DFT results

transition-state theory on r2SCAN+rVV10 predicts that the reaction SiCl2(g) + H* → SiHCl2* (insertion in a surface bond) at a surface Ge atom next to Ge on Si(001)-(2×1)-H surface (periodic surface cell, 2.36 nm²) (remark: not checked against measurements) has a log10 of the rate constant of crossing the barrier in s⁻¹ (from the adsorbed state, 800 °C) of 10.1 and a log10 of the rate constant of crossing the barrier in s⁻¹ (from the adsorbed state, 1000 °C) of 10.5.